Computed values

With DFT-PBEsol, we obtain for beta-cristobalite O₂Si (Fd3̄m) (+3.6% [001] uniaxial strain, lateral dimensions fixed) a me* of 0.57 m_e. Experiment gives O2Si (amorphous) an electron mass of 0.5 m_e (film, tunnelling effective mass, thermally grown thin oxide, Fowler-Nordheim tunnelling).
With DFT (r2SCAN), we obtain for B3PSb2 (P3m1) (+2% biaxial strain in the (0001) plane, other dimensions held) a me* of 0.36 m_e.
With AM05, we obtain for CdO₈Sn₂Zn₃ (Pm) (-3.6% [001] uniaxial strain, lateral dimensions fixed) a me* of 0.17 m_e.
Calculations on Cl₂CuLi (P4/mmm) with DFT-PBE yield a me* of 0.30 m_e.
Calculations on AlGa₃O₆ (Cm) (-3.6% axial strain in the [010] direction) with PBE+D3 yield a me* of 0.27 m_e.
Calculations on Cd₃SeTe₃Zn (R3m) with DFT-PBEsol yield a me* of 0.05 m_e.
With DFT-PBE, we obtain for TiSiC2 (P3m1) (remark: doubtful) a me* of 0.91 m_e.
With TASK, we obtain for O₄SiTi (P2₁/c) a me* of 1.63 m_e.